Calculated properties

| formula | space group | case | functional | remark | result | experimental value |
|---|---|---|---|---|---|---|
| CrFeTe2 | P-3m1, No. 164 | - | AM05 | - | magnetic moment 1.00 μB per atom | - |
| HfTiVN3 | P3m1, No. 156 | (11-20) surface, 4.6 Å thick | r2SCAN+rVV10 | doubtful | electron work function 3.54 eV | - |
| Bi3SbTe6 | Cm, No. 8 | sheet, 2-layer stack | HSE06@PBE | - | calculated minimum vertical band gap 0.805 eV | - |
| In3PAsSb | Cm, No. 8 | - | PET-OMat-S (machine-learned potential) | - | incompressibility 46 GPa | - |
| PtSn | - | (10-10) film, about 7 Å thick, with Pb for the outermost Sn | r2SCAN | - | density of states N(E) averaged over approximately EF ± 0.2 eV 0.399 states/eV per atom | - |
| Ga2AlP2As | P3m1 | (11-20) surface, 3.9 Å film | PBEsol | - | mean nearest-neighbour distance 2.312 Å; extent of the slab's atomic coordinates along the surface normal 2.597 Å; closest atom–atom distance 2.285 Å | - |
| zinc-blende mercuric selenide | - | (110) surface, 17.4 Å thick | HSE06 | - | calculated minimum vertical band gap 0.728 eV | bulk HgSe (F-43m): band gap = 0.0 eV (zero-gap material) |
| 211 MAX phase Nb2AlC | - | zinc on the aluminum site, 1 out of 8 | PBE | - | density of states N(E) averaged over approximately EF ± 0.4 eV 0.386 states/eV per atom | - |
| CSi3 | Cm, No. 8 | - | r2SCAN | - | calculated energy gap 0.00 eV | - |
| W2MoGeSi5 | I4mm | neutral Mo-on-Si antisite (site 3 of 5), 36-atom cell | PBE | - | density of states N(E) averaged over approximately EF ± 0.4 eV 0.283 states/eV per atom | - |
| BiSbSeTe2 | Cm, No. 8 | - | PBEsol | - | atomic volume 30.6 Å³ per atom | - |
| corundum-type indium sesquioxide | R-3c, No. 167 | (0001) surface, 7.4 Å thick | PBE0@PBE | - | CBM depth below vacuum 4.55 eV | In2O3 (Ia-3): electron affinity = 4.3 eV |
| SnGeSiN4 | P2_1/m, No. 11 | neutral germanium on the tin site, 28-site supercell, all Δμ = 0 relative to the elemental phases | r2SCAN | doubtful: it includes the strain energy of another functional's geometry | E_form -0.56 eV | - |
| Ge2SiN4 | I-42d, No. 122 | indium on the silicon site, 1 out of 4 | revPBE | - | total spin moment ms of the cell 1 Bohr magnetons; maximum local spin moment 0.043 Bohr magnetons | - |
| W2MoSi6 | C222, No. 21 | (001) surface, 13.2 Å thick | r2SCAN+rVV10 | - | electron work function 4.27 eV | - |
| ScFeCl6 | R3 | sheet, 2 layers | LAK | - | IP 8.26 eV | - |
| ZrTiSeO5 | - | sheet | PBEsol | - | mean nearest-neighbour distance 1.891 Å; separation of the outermost nuclei along the surface normal 5.054 Å; unit-cell parameter a 3.180 Å; b 3.963 Å; average nearest-neighbor distance for oxygen atoms 1.807 Å | - |
| CoCu3 | Pm-3m, No. 221 | (111) surface, 6.1 Å thick | PBE | - | magnetic moment 0.32 μB per atom | - |
| Fe4PbAs | P4mm, No. 99 | - | rSCAN | - | density of states N(E) averaged over approximately EF ± 0.4 eV 0.492 states/eV per atom; spin polarization near EF -15.18 %; maximum local spin moment 2.742 Bohr magnetons | - |
| VTaSe4 | P-6m2, No. 187 | - | PBE+D3(BJ) | - | unit-cell parameter a 3.375 Å; c-axis lattice parameter 12.08 Å | - |
| Cr3Ge | Pm-3n, No. 223 | neutral chromium vacancy, 32-site supercell | PBEsol | - | average outward movement of the atoms coordinating the defect site -0.018 Å; max. displacement of host atoms 0.111 Å | - |
| Al2NP | R3m, No. 160 | neutral phosphorus vacancy, 28-site supercell | HSE06 | - | calculated electronic gap between occupied and empty levels 0.595 eV; total spin moment ms of the cell 0.997 Bohr magnetons; maximum local spin moment 0.135 Bohr magnetons | - |
| ZrSn2S6 | - | sheet | LAK | - | IP 7.15 eV | - |
| KNa2Cl3 | Immm, No. 71 | - | PBE | - | electron effective mass 0.42 m_e | - |
| MgHgZnTe3 | P3m1, No. 156 | neutral magnesium on the zinc site, 24-site supercell | PBEsol | - | average outward movement of the atoms coordinating the defect site 0.106 Å; max. displacement of host atoms 0.110 Å | - |
| trigonal tellurium | - | - | PBE+D3(BJ) | doubtful | elastic constant C44 41.18 GPa; Voigt-Reuss-Hill Poisson ratio ν_VRH 0.268 | C44 = 31.8 GPa (single crystal), Poisson's ratio = 0.33 (hexagonal) |
| tetragonal rutile stannic oxide | - | (100) surface, 11.9 Å thick | PBEsol | - | calculated minimum vertical band gap 1.438 eV | bulk SnO2 (P42/mnm): band gap = 3.5 eV (approximate) |
| ZrMoTe4 | P2_1/m, No. 11 | neutral tellurium vacancy (site 4 of 4), 24-site supercell | r2SCAN | - | density of states N(E) averaged over approximately EF ± 0.4 eV 0.405 states/eV per atom | - |
| silicon dioxide (SiO2) | P1, No. 1 | germanium on the silicon site (site 2 of 4), 1 out of 8 | PBE | doubtful | energy of substitution 3.49 eV | - |
| cadmium(II) chloride (CdCl2) | R-3m, No. 166 | sheet, 4-layer stack | PBE+D3(BJ) | - | cleavage energy Ecl 0.20 J m⁻² | - |
| WSe2 | - | sheet | r2SCAN+D3(BJ)-ATM | - | IP 5.31 eV | - |
| HfTi3N4 | C2/m, No. 12 | - | optB88-vdW | - | density of states N(E) averaged over approximately EF ± 0.4 eV 0.413 states/eV per atom | - |